According to RPBE ΔSCF on r2SCAN+rVV10 geometries, a Mo atom (in Cl4Mo; bonded to 4 Cl, and to 3 Cu of the surface) of the adsorbed product of the step MoCl5 → MoCl4* + Cl* on clean Cu(111) (at a coverage of 1.14/nm²) (remark: not checked against measurements; the product may have lower forms; about the mean of a spin-split line; less sure for a transition metal in a compound) has a vacuum-referenced Mo 3d5/2 binding-energy shift from Mo bonded to 6 C in gas-phase molybdenum hexacarbonyl (using the adsorbate-free surface's work function) of -2.08 eV.